Calculated properties

Within r2SCAN+rVV10, BF3 on the 2×1 reconstructed Si(100) surface terminated by one F per dimer atom (associative (non-dissociative) adsorption at 0.85 nm⁻²) is found to have a shortest non-bonded adsorbate B to surface F distance of 2.39 angstrom and a largest change in B–F bond distance upon adsorption of 0.017 angstrom.